DFT results

trigonal Al3AsPSb [P3m1, trigonal] / PBE / hole effective mass (harmonic mean over directions): 0.241 m0
K2CaC2O6 [R-3m], +3% biaxial strain in the (0001) plane / mBJ (remark: doubtful) / hole effective mass (harmonic mean over directions): 3.572 m0
trigonal Cd5HgTe6 [P3m1, trigonal] / LAK / hole effective mass (harmonic mean over directions): 0.203 m0
rhombohedral AlGa2ScSe6 [R3, rhombohedral] / PBEsol / hole effective mass (harmonic mean over directions): 0.997 m0 / shear modulus (VRH average): 20.36 GPa / isotropic Young's modulus in the Voigt–Reuss–Hill (VRH) scheme: 55.90 GPa / C11: 113.7 GPa / C12: 61.17 GPa
tetragonal InNbO6Sr2 [P4/mmm, tetragonal] / r2SCAN (remark: doubtful) / hole effective mass (harmonic mean over directions): 0.633 m0
monoclinic Mg5O6Zn [C2/m, monoclinic] / PBE+D3 (remark: doubtful) / hole effective mass (harmonic mean over directions): 2.463 m0
trigonal C2SiZr [P3m1, trigonal] / r2SCAN / hole effective mass (harmonic mean over directions): 1.046 m0
monoclinic CO8Si3 [C2, monoclinic], -0.75% (001) biaxial strain / GLLB-SC / hole effective mass (harmonic mean over directions): 2.627 m0
monoclinic O4SiSn [P2_1, monoclinic], applied [100]–[010] shear of +1.8% / RPBE (remark: doubtful) / hole effective mass (harmonic mean over directions): 4.553 m0
hexagonal In2SSe [P-6m2, hexagonal] / PBE+D3 / hole effective mass (harmonic mean over directions): 0.178 m0
MoS4W, free-standing 2D crystal / PW91 (remark: doubtful) / hole effective mass (harmonic mean over directions): 0.493 m0
monoclinic GePSe3 [P2_1/c, monoclinic] / PBEsol / hole effective mass (harmonic mean over directions): 0.972 m0